Simulation summary

Within GGA-PBEsol, InAuZrTe3 [Cmcm] is found to have an atomic volume of 26.4 A^3/atom.